With DFT-LDA, we obtain for cubic ScPb₂SbO₆ (#225) (remark: doubtful: it includes the strain energy of another functional's geometry) an E_form of -2.19 eV per atom.
Calculations on monoclinic ordered Ge₀.₅Sn₀.₅O (#11) (at 9 GPa) with PBE+D3(BJ) yield a near-Fermi-level density of states (DOS, window half-width ≈ 0.2 eV) of 0.064 states/eV per atom.
With PET-OMAD-S (machine-learned potential), we obtain for Hg2Zn2Sb2BrCl (P3m1) a mean atomic volume of 30.0 Å³/atom.
Calculations on A15 Cr₃Si with DFT (PBE) yield a near-Fermi-level density of states (DOS, window half-width ≈ 0.2 eV) of 0.715 states/eV per atom.
With PBE+D3(BJ), we obtain for trigonal InGa₃SeS₃ (#156) (-2% uniaxial strain along [0001]) a lattice parameter a of 3.711 angstrom, a cell parameter along the c axis of 15.47 angstrom, a mass per unit volume of 4.492 g/cm³, an average nearest-neighbor distance ⟨d_NN⟩ of 2.425 angstrom, a minimum first-shell coordination distance d_min of In of 2.496 angstrom and a maximum distance from In to its first-shell neighbors of 2.609 angstrom.
Calculations on tetragonal WPt (#123) (-3% uniaxial strain along [110]) with EAM (force field) yield a lowest ω_opt(Γ) (< 0 if imaginary) of 72.67 cm-1.
Calculations on orthorhombic TiFePtNi (#47) with DFT (PBE) yield a net magnetization of 0.46 Bohr magnetons per atom.
Calculations on orthorhombic VNbO₄ (#65) with HSEsol yield a largest on-site spin moment of 1.843 Bohr magnetons.
With DFT-LDA, we obtain for L12 ZrIr₃ (#221) (+1% biaxial strain in the (001) plane, other dimensions held) a theoretical VBM–CBM gap of 0.00 eV.
Calculations on InCu7O4 (C2/m) (-3% biaxial strain in the (001) plane) with DFT-LDA yield a theoretical VBM–CBM gap of 0.26 eV.
Calculations on MgFeO2 (R-3m) (+3% uniaxial strain along [1-100]) with DFT-LDA yield a near-Fermi-level density of states (DOS, window half-width ≈ 0.2 eV) of 0.458 states/eV per atom, a mean Fermi velocity ⟨v_F⟩ of 1.961 10⁵ m/s, a spin polarisation near the Fermi level of -100 % and a largest on-site spin moment of 3.517 Bohr magnetons.
Calculations on cubic BaCaHf₂O₆ (#225) with PBEsol+U yield a mean atomic volume of 14.0 Å³/atom.